Simulation summary

Compound; System; Theory; Remark; Iridium 4f7/2 electron binding energy below the Fermi level after calibration against a single experimental peak [eV]; Binding energy offset of the iridium 4f7/2 photoemission peak from the substrate's own peak [eV]
clean (111) surface of iridium; "surface Ir atom (bonded to 9 Ir, and to Co of the adsorbate; level with the adsorbate-free surface's top heavy atom; one of 3 alike) beside reacted CoCp(CO)2 (split into C5H5Co (on Ir) and 2 × CO (on Ir)), 0.98 nm⁻² coverage"; PBEsol ΔSCF on r²SCAN+rVV10 geometries; "its lab check passed, but had no case like this; other products may be lower"; 60.48; -0.33